Simulation summary

4H-silicon carbide, Cr on the C site (Cr_C), 4H polytype, quasi-cubic (k) C site, neutral, 2 unpaired electrons, Cr relaxed off the site, like an interstitial beside a vacancy
functional: HSE06 (partly with r²SCAN force constants) + T-matrix
remark: not checked against measurements; leaves out scattering by the defect's spin or reorientation; from a small supercell, whose images affect the defect strongly
lowest phonon resonance frequency (sharp or broad resonance) in the scattering phase shifts: 5.2 THz